First-principles data

When a neutral Cr monovacancy (VCr) in CrGa3 [P42/mnm, no. 136] (in the gallium-rich limit, using a cell of 32 atoms) is calculated with GGA-PBEsol, the formation energy is 1.38 eV.